Computed values

Calculations on a short-circuited RuAl(110)/wurtzite AlN(0001)/RuAl(110) capacitor (8 cation planes thick, CsCl-type RuAl strained to fit the film, abrupt single-domain model, polarized from bottom to top, with one N vacancy in the outermost layer at the bottom interface, one per 83 Å², neutral cell, planes counted from the interface that the polarization points away from) with r²SCAN+rVV10 (remark: not checked against measurements; the electrode is strained by up to 6.2%; an electrode reconstructed) yield a polar cation–anion offset (out of plane, cation plane no. 1) of 0.55 Å, a polar cation–anion offset (out of plane, cation plane no. 2) of 0.59 Å, a polar cation–anion offset (out of plane, cation plane no. 3) of 0.59 Å, a polar cation–anion offset (out of plane, cation plane no. 4) of 0.59 Å, a polar cation–anion offset (out of plane, cation plane no. 5) of 0.59 Å and a polar cation–anion offset (out of plane, cation plane no. 6) of 0.60 Å.
With r²SCAN+rVV10, we obtain for (0001)-oriented wurtzite Al0.67Sc0.33N between shorted (111)-oriented platinum electrodes (8 cation planes thick, ordered alloy with zigzag chains of the rarer cation, fcc Pt strained to fit the film, abrupt single-domain model, with Ta in place of the metal of the electrode's first plane at its top interface, polarized away from the top interface, planes counted from the interface that the polarization points away from) (remark: not checked against measurements; an electrode reconstructed) a polar cation–anion offset (out of plane, cation plane no. 1) of 0.62 Å, a polar cation–anion offset (out of plane, cation plane no. 2) of 0.53 Å, a polar cation–anion offset (out of plane, cation plane no. 3) of 0.54 Å, a polar cation–anion offset (out of plane, cation plane no. 4) of 0.55 Å, a polar cation–anion offset (out of plane, cation plane no. 5) of 0.55 Å and a polar cation–anion offset (out of plane, cation plane no. 6) of 0.54 Å.
Calculations on a metal-ferroelectric-metal stack of (111)-oriented Pca2_1 ZrO2 and Ag(111) electrodes at zero bias (6-cation-plane film, A1 (fcc) Ag strained to the film's in-plane lattice, idealized abrupt single-domain geometry, P with respect to fluorite Fm-3m, layer index increasing along P) with r²SCAN+rVV10 (remark: not checked against measurements; the electrode is strained by up to 6.2%) yield a polar cation–anion offset (out of plane, cation plane no. 1) of 0.14 Å, a polar cation–anion offset (out of plane, cation plane no. 2) of 0.15 Å, a polar cation–anion offset (out of plane, cation plane no. 3) of 0.15 Å, a polar cation–anion offset (out of plane, cation plane no. 4) of 0.15 Å, a polar cation–anion offset (out of plane, cation plane no. 5) of 0.14 Å and a polar cation–anion offset (out of plane, cation plane no. 6) of 0.16 Å.
Calculations on a shorted capacitor of wurtzite Zn0.67Mg0.33O (0001) between Ir-ended IrAl(001) electrodes (8 cation planes thick, ordered alloy with zigzag chains of the rarer cation, CsCl-type IrAl strained to fit the film, abrupt single-domain model, planes counted from the interface that the polarization points away from) with r²SCAN+rVV10 (remark: not checked against measurements; the electrode is strained by up to 6.2%) yield a polar cation–anion offset (out of plane, cation plane no. 1) of 0.55 Å, a polar cation–anion offset (out of plane, cation plane no. 2) of 0.62 Å, a polar cation–anion offset (out of plane, cation plane no. 3) of 0.62 Å, a polar cation–anion offset (out of plane, cation plane no. 4) of 0.62 Å, a polar cation–anion offset (out of plane, cation plane no. 5) of 0.62 Å and a polar cation–anion offset (out of plane, cation plane no. 6) of 0.62 Å.
Calculations on a P4mm KNbO3(001) slab between two LaO-terminated LaNiO3(001) electrodes held at the same potential (17 cation planes thick, ending in NbO2, cubic perovskite LaNiO3 strained to fit the film, started as one domain, polarity named as it started, planes counted from the interface that the polarization points away from) with r²SCAN+rVV10 (remark: not checked against measurements; the film split into two opposed domains, so its polarization and field are only means) yield a polar cation–anion offset (out of plane, cation plane no. 1) of 0.19 Å, a polar cation–anion offset (out of plane, cation plane no. 2) of 0.10 Å, a polar cation–anion offset (out of plane, cation plane no. 3) of 0.14 Å, a polar cation–anion offset (out of plane, cation plane no. 4) of 0.08 Å, a polar cation–anion offset (out of plane, cation plane no. 5) of 0.13 Å and a polar cation–anion offset (out of plane, cation plane no. 6) of 0.07 Å.
Calculations on a shorted capacitor of tetragonal (P4mm) PbTiO3 (001) between Co-ended CoAl(001) electrodes (16 cation planes thick, ending in TiO2 below and PbO above, CsCl-type CoAl strained to fit the film, abrupt single-domain model, polarized away from the top interface, planes counted from the interface that the polarization points away from) with r²SCAN+rVV10 (remark: not checked against measurements) yield a polar cation–anion offset (out of plane, cation plane no. 1) of 0.43 Å, a polar cation–anion offset (out of plane, cation plane no. 2) of 0.23 Å, a polar cation–anion offset (out of plane, cation plane no. 3) of 0.40 Å, a polar cation–anion offset (out of plane, cation plane no. 4) of 0.28 Å, a polar cation–anion offset (out of plane, cation plane no. 5) of 0.38 Å and a polar cation–anion offset (out of plane, cation plane no. 6) of 0.29 Å.
With r²SCAN+rVV10, we obtain for a shorted capacitor of polar (Pca21) HfO2 (111) between Ru(0001) electrodes (6 cation planes thick, hcp Ru strained to fit the film, abrupt single-domain model, polarization counted from cubic fluorite, with 1/2 O removed and 1/2 F added for each outermost cation at its top interface, polarized toward the top interface, planes counted from the interface that the polarization points away from) (remark: not checked against measurements) a polar cation–anion offset (out of plane, cation plane no. 1) of 0.15 Å, a polar cation–anion offset (out of plane, cation plane no. 2) of 0.18 Å, a polar cation–anion offset (out of plane, cation plane no. 3) of 0.17 Å, a polar cation–anion offset (out of plane, cation plane no. 4) of 0.17 Å and a polar cation–anion offset (out of plane, cation plane no. 5) of 0.17 Å.